Calculated properties

## a-InGaZnO4 cooled at a rate of 3 × 10¹² K/s, O atom (bonded to 2 In, 1 Ga and 1 Zn; 3.69 Å from the defect) at an O vacancy (charge +2; the missing O was bonded to 3 In; nearest metals In at 1.9 Å, In at 2.3 Å, In at 2.3 Å, Ga at 3.0 Å and Ga at 3.5 Å)
r2SCAN results
remark: such values missed their lab check; a learned potential made the glass
¹⁷O quadrupolar coupling constant C_Q: 2.24 MHz
EFG asymmetry parameter η: 0.81